Simulation summary

According to DFT-PBEsol, randomly distributed substitutional Si on Ta sites in tantalum disilicide in P6_222, no. 180 (37% of Ta sites, equivalent to 12.2 per 100 total lattice sites) (remark: the lattice partly rebuilt itself on relaxing) has a closest Ta···Ta contact of 3.07 Å, a d_min(Ta–Si) of 2.50 Å and a closest Si···Si contact of 2.27 Å. At the DFT-PBEsol level, random vacancies on the Ta sublattice of tantalum mononitride in P-6m2, no. 187 (24% of Ta sites, equivalent to 11.8 per 100 total lattice sites) (remark: a cell changed shape, which a film might not allow) shows a closest Ta···Ta contact of 2.70 Å, a d_min(Ta–N) of 1.85 Å and a closest N···N contact of 2.41 Å.